Computed values

HSE06 on r2SCAN geometries run on In-Ga-Zn oxide (amorphous, 4:1:1 metal atomic ratio), O atom (bonded to 3 In and 1 Zn at 1.99 to 2.28 Å), pristine structure from quench run 3 (remark: such values missed their lab check; a learned potential made the glass) finished: oxygen-17 quadrupolar coupling C_Q = -1.27 MHz
optB88-vdW//rev-vdW-DF2 run on elementary step AlH3(N(CH3)3)* → AlH2(N(CH3)3)* + H* over the Ir(111) slab (remark: the same calculation in rev-vdW-DF2 missed its lab check; it probably has a faster way to split) finished: forward barrier E_a,fwd, referenced to the adsorbed reactant = 0.13 eV, transition-state energy referenced to the vapour-phase reactant = -4.14 eV
PBEsol (partly with r2SCAN force constants) + T-matrix and Boltzmann transport run on aluminum arsenide, substitutional Sb impurity at the As site (SbAs), charge q = 0, n_def = 1×10²⁰ cm⁻³ (remark: the same calculation in r2SCAN missed its lab check) finished: lattice thermal conductivity κ_L at 300 K for a boundary mean free path of 20 nm = 6.86 W/mK, lattice thermal conductivity κ_L at 300 K for a boundary mean free path of 100 nm = 14.9 W/mK, lattice thermal conductivity κ_L at 300 K for a boundary mean free path of 1000 nm = 28.4 W/mK
HISS run on a Ge dangling bond (backed by two Si and one Ge) near the interface of SiO2 on relaxed Si0.75Ge0.25(001), 1.4 Å into the Si0.75Ge0.25 from interface 1, total charge 0, reaction: Ge• + H2 → Ge-H + H (remark: one path at one site in one model; the released atom ends up bonded, not free; an end point may not be fully relaxed; the reactants have a lower arrangement; the same calculation in HSE06 missed its lab check) finished: barrier for the forward reaction = 1.32 eV, reaction energy = 0.40 eV
GGA-PBEsol run on Ti-substituted Pca2₁ Hf0.5Zr0.5O2, 6.25% of cation sites, zero stress, single Hf15Zr15Ti2O64 SQS cell, homogeneous polarization switching with polar and spacer layers interchanged (remark: not checked against measurements; another path to the same state is lower) finished: ΔE_sw (switching barrier) = 75.8 meV per formula unit
r²SCAN run on In-Ga-Zn oxide (amorphous, 5:1:3 metal atomic ratio), Ga atom (neighbours O at 1.82, 1.83 and 1.88 Å; nearest metal Ga at 3.04 Å; 1.84 Å from the defect) with the most spin in its sphere at an O vacancy (charge +1; the missing O was bonded to 1 Ga and 2 Zn; nearest metals Ga at 1.8 Å, Zn at 2.0 Å, Zn at 2.2 Å, In at 2.9 Å and Ga at 3.4 Å) (remark: a learned potential made the glass; this form is never the stable one in HSE06) finished: s-orbital spin population in the atom's PAW sphere = 0.048 electrons, l = 1 projected spin population in the atom's PAW augmentation sphere = 0.071 electrons, on-site d spin population (PAW sphere) = 0.011 electrons
r2SCAN+rVV10 on rescaled rev-vdW-DF2 geometries run on one arsenic atom incorporated on the nickel sublattice of NiSi at 4.0 Å below the Ni/Si-terminated (111) face, c > a > b cell setting (remark: the same calculation in rev-vdW-DF2 missed its lab check on pure metals; metastable, as a structure with a displaced host atom lies over 1 eV lower) finished: reaction energy for substituting As for Ni, consuming AsH3(g) and releasing 3/2 H2(g) and ferromagnetic Ni(s) = 2.86 eV
PBE0-D3(BJ) run on gas-phase reaction NbF5(OH2) → NbF5 + H2O finished: interatomic distance from niobium to the oxygen atom of the leaving ligand in the reactant = 2.292 angstrom, cumulative Wiberg-Mayer bond order of the leaving ligand to the remaining fragment = 0.27, relaxed stretching force constant of the bond being broken = 83 N/m, net Bader charge on the leaving group in the reactant = 0.08 e, vertical electronic dissociation energy (unrelaxed fragments) = 106 kJ/mol
r2SCAN+rVV10 run on H-terminated Ge(111), reaction SiHCl3(g) + H* → SiHCl2* + HCl(g) (exchange with a surface group; the two bonds swap partners) at a surface Ge atom, 1.25 nm² slab cell finished: d_Si-Ge (new bond, final state) = 2.37 angstrom
RPBE run on the Σ3 (110) twist grain boundary in bcc Mo (remark: the same calculation in r2SCAN missed its lab check) finished: grain boundary energy per unit area = 0.584 J/m²
r²SCAN run on In-Ga-Zn oxide (amorphous, 10:1:1 metal atomic ratio), O atom (bonded to 4 In; 2.52 Å from the defect) at interstitial H (charge +1; as a hydroxyl; nearest metals In at 2.5 Å, In at 2.7 Å, Zn at 2.7 Å, In at 2.9 Å and In at 3.1 Å) (remark: not checked against measurements; a learned potential made the glass; without the cell's charged background, about 0.2 eV higher per unit of positive charge; with the core hole its sign may differ) finished: initial-state contribution to the O 1s binding energy shift from the average over O atoms in the defect-free film = 0.15 eV, initial-state O 1s core-level binding energy shift relative to the same atom in the defect-free structure = 0.09 eV
B2GP-PLYP-D3(BJ)//ωB97X-D3(BJ) run on gas-phase dissociative electron attachment e⁻ + Hf(CH2SiMe3)Cl3 → Hf(CH2SiMe3)Cl2⁻ + Cl (remark: not checked against measurements) finished: reaction threshold energy from thermochemistry at 0 K = 4.33 eV
rev-vdW-DF2 on r2SCAN+rVV10 geometries run on amorphous Si-O-C network in which 9% of the atoms are C and none are H (model stoichiometry Si42C10O64), reaction Si-C + H2O → Si-OH + H-C of one molecule with one Si-C bond, at one 1.98 Å bond picked for a low product, with the attacked Si bonded to 3 O and 1 C, and the leaving C to 4 Si at angles of 108°, 108° and 120° to the bond (remark: not checked against measurements; the glass is a bond-switching model; other bonds change too) finished: encounter complex energy relative to the infinitely separated molecule and glass = -0.69 eV
harmonic transition-state theory on r2SCAN+rVV10//rev-vdW-DF2 run on elementary step CH2OH* → CH2* + OH* on Al-terminated γ-phase TiAl(110) (remark: the same calculation in rev-vdW-DF2 missed its lab check on barriers; the slab's lower magnetic state isn't used) finished: log10 of the forward rate constant in s⁻¹ at 200 °C = 8.6, log10 of the forward rate constant in s⁻¹ at 300 °C = 9.3, log10 of the forward rate constant in s⁻¹ at 400 °C = 9.9, log10 of the backward rate constant in site⁻¹ s⁻¹ at 300 °C and unit coverages = -8.5
one-shot HSE06 on r2SCAN+rVV10 orbitals and geometries run on free-standing (111) slab of polar orthorhombic (Pca21) ZrO2 with 5 cation layers, polarization along c, HCl adsorbed on both sides, 3 per side per 46 Å² surface cell (remark: not checked against measurements; includes the effect of the field from its faces' net charge; it may have no barrier to the lower form; only metastable) finished: slab energy in excess of the bulk crystal and free HCl at 0 K, divided by the total area of both surfaces = -0.001 J/m², energy with respect to the bulk monoclinic (P21/c) phase and isolated HCl at 0 K = 62.2 meV per cation, binding energy per adsorbed HCl relative to the pristine film (negative for favorable binding) = -1.186 eV
LAK run on NbRhP (space group Pnma), r2SCAN structure, axes b < a < c finished: (ρ₀λ)_a, constant mean free path = 18.3 ×10⁻¹⁶ Ω m², (ρ₀λ)_b, constant mean free path = 13.9 ×10⁻¹⁶ Ω m², ρ₀λ product along c (constant mean free path approximation) = 17.9 ×10⁻¹⁶ Ω m², resistivity scaling figure of merit ρλ (constant-λ approximation, from orientation-averaged σ) = 16.4 ×10⁻¹⁶ Ω m²
LAK on r2SCAN geometries run on In-Ga-Zn oxide (amorphous, 2:1:2 metal atomic ratio), Zn atom (bonded to 4 O at 1.90 to 2.08 Å) (the lower in coupling of 2 such), pristine structure from quench run 4 (remark: such values missed their lab check; a learned potential made the glass; the sign means little, as η is near 1) finished: ⁶⁷Zn NQCC (C_Q) = 25.2 MHz
PBEsol on r2SCAN geometries run on excess Rh atom in non-crystalline Ni50Ta50, initial guess: largest voids, structure relaxed, mean across sites (remark: not checked against measurements; a learned potential made the glass; other atoms move most in some hops) finished: solution energy at the saddle point of the lowest-barrier hop, relative to bulk Rh = 1.24 eV
RPBE//r2SCAN+rVV10 run on clean InP(110) surface, neutral Zn atom on In's site, 1.47 nm² slab cell (remark: r2SCAN+rVV10 missed its lab check; may include the trapping of the dopant's carrier) finished: segregation energy from the sixth atomic layer to the top atomic layer, negative if favourable = -0.06 eV, ΔE_seg from layer 6 to layer 2, negative when the atom prefers layer 2 = 0.18 eV, total-energy difference E_3rd layer − E_6th layer = 0.01 eV, E(layer 4) − E(layer 6) = 0.00 eV
HSE06 on r2SCAN+rVV10 geometries run on HfO2:Sr (Pca2₁, 3.12% cation-site substitution, 1.56% of O sites vacant for charge balance), ε_xx = ε_yy = 0% referred to the polar phase's (001) plane, this phase's own lowest-energy orientation, one SQS realization, Hf31SrO63 (remark: not checked against measurements) finished: energy above the polar Pca2_1 film = 0.0 meV per formula unit
ωB97X-D3(BJ) run on gaseous HfF(NH3)⁻, triplet, anion of: amminefluorohafnium (remark: a ground state's spin is unsure; more diffuse functions might bind the anion more) finished: Hf partial atomic charge (Hirshfeld) = -0.20 e, F partial atomic charge (Hirshfeld) = -0.34 e, Hirshfeld charge on the NH3 ligand = -0.46 e, Hirshfeld spin density on Hf = 1.23, Hirshfeld spin density on F = 0.01, Hirshfeld spin population of the ammine ligand = 0.76
r2SCAN + T-matrix and Boltzmann transport run on 4H-silicon carbide, substitutional Mo impurity at the Si site (MoSi), 4H, Si(k) site, neutral charge state, 2 unpaired electrons, direction-averaged (remark: this method missed its lab check; leaves out scattering by the defect's spin or reorientation) finished: 300 K lattice thermal conductivity at a defect density of 1E17 cm-3 = 425 W/mK, κ_L at 300 K with 1 × 10¹⁸ defects/cm³ = 398 W/mK, lattice heat conductivity for 1 × 10¹⁹ defects per cubic centimeter at 300 K = 311 W/mK, phononic thermal conductivity at 300 K with 1 × 10²⁰ defects per cubic centimeter = 171 W/mK
rev-vdW-DF2 run on AlH2(N(CH3)2)* → AlH2* + N(CH3)2* on the Al-terminated RuAl(100) surface finished: TS Al···N distance (bond cleavage) = 3.11 angstrom, ν‡ (magnitude of the imaginary frequency, fixed slab) = 99 cm^-1, net adsorbate charge at the transition state from Bader analysis = -1.71 e, ZPE correction to E_a,fwd = -0.06 eV
r2SCAN ΔSCF on r2SCAN+rVV10 geometries run on amorphous InGaZnO4 surface at a coverage of 6.9 OH per nm², Hf atom (in C6H18HfN3; bonded to 3 N, and to 2 O of the surface) of the adsorbed product of the step O-H* + Hf(NMe2)4 → O-Hf(NMe2)3* + HNMe2, θ = 0.86 nm⁻² (remark: not checked against measurements; one small patch, and a learned potential made the glass; the surface is metastable, as it has a lower form; the product may have lower forms; less sure for a transition metal in a compound) finished: Hf 4f7/2 core-level binding energy shift relative to hafnium bonded to 4 nitrogen atoms in gas-phase tetrakis(dimethylamido)hafnium = 0.07 eV, initial-state part of the Hf 4f7/2 shift (relative to Hf bonded to 4 N in gaseous Hf(NMe2)4) = 0.79 eV, final-state (screening) part of the Hf 4f7/2 shift (relative to Hf bonded to 4 N in gaseous Hf(NMe2)4) = -0.72 eV